First-principles data

Formula & System & Method & Remark & Arrhenius E$_{des}$ for intact molecular desorption at 400 °C [eV] & log10 of the prefactor of molecular desorption in s⁻¹ at 400 °C & log10(k$_{des}$/s⁻¹) for molecular desorption at 250 °C & log10(k$_{des}$/s⁻¹) for molecular desorption at 400 °C & log10(k$_{des}$/s⁻¹) for molecular desorption at 550 °C \\
\hline
amorphous SiO2 with 4.1 OH per nm² & MoCl5 adsorbed on a full inhibitor layer of butyltrihydroxysilane (bound by Si(nBu)(OH)3 + H* → SiC4H11O2* + H2O; 2.8 per nm²), less one molecule per cell,, 1.45 nm² cell & transition-state theory on r2SCAN+rVV10 & not checked against measurements; one patch of a glass that a learned potential made; the slab has a lower form; with estimated vibrations & 1.37 & 18.7 & 5.5 & 8.4 & 10.3 \\